Computed values

HSEsol gives rhombohedral NbRu$_3$ (space group R$\bar{3}$m, No. 166) a V/N of 14.0 Å³ per atom. SOGGA gives rhombohedral AgRhS$_2$ (space group R3m, No. 160) a speed of sound (longitudinal, polycrystalline) of 4.843 km s⁻¹, a transverse sound velocity v$_t$ of the polycrystalline aggregate of 2.203 km s⁻¹ and an elastic Debye temperature θ$_D$ of 285.8 K. TASK predicts that monoclinic ordered K$_{0.5}$Na$_{0.5}$InI$_{0.5}$Br$_{1.5}$ (space group Pm, No. 6) has a harmonic average of the effective mass of holes over crystal directions of 1.272 m_0. r2SCAN+rVV10 predicts that rhombohedral Ga$_3$MnRu$_4$ (space group R$\bar{3}$m, No. 166) (same cell size and shape as MnCo$_4$Ga$_3$) has a calculated energy band gap of 0.00 eV. G0W0+BSE gives rhombohedral O$_6$SrTeZn$_2$ (space group R$\bar{3}$, No. 148) a binding energy of the first direct exciton of 0.795 eV and an index of refraction at 589 nm (excitons included) of 1.812. DFT (r2SCAN) predicts that orthorhombic La$_3$Zn$_2$ (space group Immm, No. 71) (remark: without LO-TO splitting) has a maximum zone-center phonon frequency (no LO-TO splitting) of 144 cm^-1. hybrid DFT (HSE06) gives TiO2(B) (space group C2/m) a calculated energy band gap of 4.35 eV. In experiments on it, the band gap is 3.0 eV (TiO2 (B), n-type). HISS gives trigonal S$_4$Se$_2$V$_2$Zr (space group P$\bar{3}$m1, No. 164) a calculated energy band gap of 0.00 eV. DFT (r2SCAN) predicts that tetragonal HfIn$_3$Zr$_2$ (space group P4/mmm, No. 123) has a V/N of 21.7 Å³ per atom. SevenNet-l3i5 (machine-learned potential) predicts that monoclinic CsS$_2$V (space group C2/c, No. 15) (under uniaxial strain of -3% in the [010] direction, other dimensions fixed) has a strain energy of 1.634 meV/atom and a uniaxial normal stress (compression negative) of -0.573 GPa. r2SCANh gives trigonal Al$_2$GaNP$_2$ (space group P3m1, No. 156) ((0001) biaxial strain, ε = +1%) a calculated direct gap E$_g$,dir of 1.057 eV. MACE-MPA-0+D3(BJ) (machine-learned potential) predicts that rhombohedral zirconium(IV) sulfide (space group R$\bar{3}$m, No. 166) ((0001) biaxial strain, ε = +1%) has a V/N of 22.7 Å³ per atom. DFT (r2SCAN) gives cubic Pd$_3$PtSi$_8$ (space group Pm$\bar{3}$m, No. 221) a ρ of 6.389 g/cm³, a mean distance to the closest neighbouring atom of 2.497 Å, a length of lattice vector a of 5.770 Å and a mean bond length between the Pt site and its 8 nearest neighbours of 2.507 Å. hybrid DFT (HSE06) predicts that Ti2NbMg (space group P4/mmm) has a DOS within ~0.2 eV of E$_F$ of 0.902 states/eV per atom and a Fermi velocity averaged over the Fermi surface of 3.199 10⁵ m/s. DFT (PBEsol) predicts that tetragonal MoNb$_2$Zn (space group P4/mmm, No. 123) (-1.5% [110] uniaxial strain) (remark: without LO-TO splitting) has a maximum zone-center phonon frequency (no LO-TO splitting) of 255 cm^-1. AFQMC predicts that zinc blende beryllia has an incompressibility of 229 GPa. Measurements on BeO (wurtzite, P63mc) find a bulk modulus of 222.83 GPa (298 K, isothermal, Hill average from single-crystal constants, ultrasonic pulse).